Calculated properties

## Ge₃SiO₈ [P2/m], (100) biaxial strain, ε = +1%
PET-MAD-S 1.6+D3(BJ) (machine-learned potential) results
mean atomic volume: 9.0 A^3/atom

## scandium tantalum niobium oxide (Sc₂TaNbO₈) [P2], P2 atomic arrangement with 75% mixed pairs
MACE-MPA-0 (machine-learned potential) results
mean atomic volume: 12.0 A^3/atom